First-principles data

HSE predicts that Mg2CdZnS4 [P1] has a density of 3.258 g/cc, a mean nearest-neighbour distance of 2.410 Å, a cell parameter a of 6.930 Å, a lattice constant b of 6.934 Å and a cell length c of 13.23 Å.
r2SCAN+rVV10 gives NiAs-type baria (-0.8% biaxial strain in the (11-20) plane) a cell volume per atom of 20.1 Å^3/atom.